When the aqueous cleavage of the Si-H bond of SiH2(NH2)-H (a cluster model of hydrogen-rich nitride or polysilazane) by HF (associative alternative to the lowest reaction path identified, at 1 M etchant with 3 more explicit waters) is calculated with LC-ωPBE-D3(BJ)/SMD//B3LYP-D4 (remark: this method missed its lab check), the effective activation Gibbs energy at 25 °C (maximum rise above the lowest preceding minimum, reactants included) is 108.3 kJ mol⁻¹.
When the S_P-V_Ga complex in zincblende GaP (charge -1, spin 1/2, about Cs symmetry, nucleus: Ga with 4 P at 2.33 to 2.38 Å, 2.33 Å from the atom with the most spin, mean of 2 alike) is calculated with PBEsol on HSE06 geometries (remark: the isotropic part lacks core polarization), the ⁶⁹Ga isotropic hyperfine coupling is -18.7 MHz and the axial hyperfine coupling constant b of ⁶⁹Ga (with A∥ = a + 2b) is 1.46 MHz.
We ran rev-vdW-DF2 on HBr* on Br-precovered Al-terminated γ-TiAl(110) (7.3 Br per nm²) (1.37 nm² of surface per periodic cell) (remark: the surface itself rearranges; an adsorbed state may be short-lived; the layer has a lower arrangement that the search missed; may include a further rebuilding of the surface) and found that its total net Bader charge summed over the adsorbate atoms is -0.12 e, its adsorbate-induced work function change is -0.22 eV and its largest harmonic frequency of the adsorbed species is 1506 cm-1.
When polar orthorhombic (Pca21) Hf₀.₅Zr₀.₅O₂ with Mg on 6.25% of the cation sites and W on 6.25% of the cation sites (no applied stress, Hf₁₄Zr₁₄Mg₂W₂O₆₄ quasirandom supercell (one configuration), homogeneous reversal via polar-spacer layer interchange) is calculated with r²SCAN+rVV10 (remark: another path to the same state is lower), the volume per cation at the transition state is 35.20 Å^3 and the theoretical bandgap energy (at the transition state) is 3.27 eV.